Crystal; Space group; Case; Theory; Remark; Work function φ [eV]
Pd4AuIn(010) slab; C2/m; film thickness 7.8 Å; DFT (r2SCAN); -; 4.8
Sc5RhIn4(101) slab; P4/mmm; film thickness 12.5 Å; DFT (LDA); -; 3.1
Sc3Ru2Co; Cmmm; (010) surface, 6.6 Å film; DFT-PBEsol; -; 4.4
ordered Hf0.25Ti1.75N(010) slab; Imm2; film thickness 10.4 Å; vdW-DF-C09; -; 3.0
HfZr2C3(10-10) slab; P-3m1; film thickness 5.7 Å; WC; doubtful; 3.6
ordered Zr0.2Ti0.8(100) slab; I4/m; film thickness 13.1 Å; optB88-vdW; -; 3.0
Ti4PtZn(110) slab; P4/mmm; film thickness 8.8 Å; WC; -; 4.2
InSn2; -; (001) film, around 7 Å in thickness; DFT (r2SCAN); -; 4.0
Sr3Cu2Ge3; Cmcm; (001) surface, 7.9 Å film; DFT-PBEsol; -; 3.7
SnSeTe(010) slab; Pnma; film thickness 4.0 Å; DFT-PBEsol; -; 5.2
Co2Pt4Ni3(100) slab; C2/m; film thickness 12.2 Å; DFT-PBEsol; -; 5.3
Y2Rh2Zn(010) slab; Immm; film thickness 5.8 Å; r2SCAN+D3(BJ); -; 3.5
Ca2PdAl3(10-10) slab; P6_3/mmc; film thickness 9.7 Å; r2SCAN+SOC; -; 3.0
Mg2LaZn2Sn2(11-20) slab; R-3m; film thickness 4.7 Å; DFT-PBEsol; -; 3.8
Nb3WSe8; -; neutral niobium-site vacancy (VNb) (site 1 of 3) in a sheet, 36-atom supercell; DFT-PBEsol; -; 5.4
Zr6C3O2(110) slab; C2/m; film thickness 4.7 Å; DFT (LDA); -; 2.7
MnSnSe4; P2/m; sheet, 3L; TASK; -; 5.9
VSn2Se6; P-31m; sheet, 2L; rev-vdW-DF2; -; 5.9
Ba5Mg4In4(101) slab; C2/m; film thickness 14.1 Å; DFT-PBEsol; -; 2.6
FeNi4Al; C2/m; (100) surface, 11.4 Å film; DFT-PBEsol; -; 4.7
IrGaGe2(001) slab; Cmcm; film thickness 11.7 Å; DFT (r2SCAN); -; 4.6
Sc3CoIn2(110) slab; P4/mmm; film thickness 4.5 Å; r2SCAN+rVV10; -; 3.9
SrMg2Rh(11-20) slab; R3m; film thickness 4.6 Å; r2SCAN+SOC; -; 3.1
FeZn2(001) slab; I4_1/amd; film thickness 5.4 Å; DFT-PBEsol; -; 4.5
VNiGa(11-20) slab; P-6m2; film thickness 10.1 Å; hybrid DFT (HSE06); -; 4.7
NbCuAl(100) slab; I4mm; film thickness 7.2 Å; DFT-PBEsol; -; 4.1
MnCoGe(10-10) slab; P6_3/mmc; film thickness 13.9 Å; DFT (r2SCAN); doubtful; 4.7
CaAuIn2; Cmcm; (001) surface, 11.3 Å film; vdW-DF-cx; -; 3.8
Ag2Zn3Ga2(100) slab; C2/m; film thickness 4.3 Å; DFT (LDA); -; 4.5
Y3Te2Se(110) slab; I4/mmm; film thickness 8.9 Å; DFT (LDA); -; 3.0
Ti6CN2(001) slab; P4_2/mnm; film thickness 13.7 Å; mBEEF; -; 3.1
Ti2RuRh(110) slab; Fm-3m; film thickness 10.8 Å; hybrid DFT (HSE06); -; 4.6